Q: What does HSE06 give for the F(O)-F(O) complex in alpha-quartz silica [P3₂21] (charge +1, spin 1/2, about C1 symmetry, nucleus: O with 2 Si at 1.58 to 1.64 Å, 3.38 Å from the atom with the most spin) (remark: this charge is never the stable one)?
A: The isotropic hyperfine parameter a for ¹⁷O is -57.1 MHz, the electron–nuclear dipolar coupling constant T for ¹⁷O (A∥ = A_iso + 2T) is -5.39 MHz, the eQV_zz/h at the ¹⁷O nucleus is -6.13 MHz, the asymmetry parameter η is 0.12, the site spin magnetisation (Voronoi-cell integration) is 0.043 electrons and the s-projected spin magnetization within the atom's PAW sphere is 0.006 electrons.

Q: What does DD-PBE0 on HSE06 geometries give for the V(O)-V(O) complex in polar orthorhombic hafnium oxide [Pca2₁] (charge -1, spin 1/2, on the O site with 4 Hf at a mean 2.18 Å and the O site with 4 Hf at a mean 2.18 Å, about C1 symmetry, nucleus: O with 3 Hf at 2.02 to 2.16 Å, 3.59 Å from the atom with the most spin) (remark: this charge is never the stable one; the electron may be partly the host's own)?
A: The isotropic hyperfine parameter a for ¹⁷O is -12.2 MHz, the electron–nuclear dipolar coupling constant T for ¹⁷O (A∥ = A_iso + 2T) is -2.99 MHz, the eQV_zz/h at the ¹⁷O nucleus is 1.87 MHz and the site spin magnetisation (Voronoi-cell integration) is 0.042 electrons.